{"compound": "antimonselite (antimony(III) selenide)", "system": "Ag substitutional on Sb (AgSb), on the 4c site with 6 Se neighbours at a mean 2.95 Å", "method": "r2SCAN+rVV10", "shortest Ag–Se separation, defect charge -2 [Å]": 2.65, "Ag dopant offset from the lattice site at q = -2 [Å]": 0.69}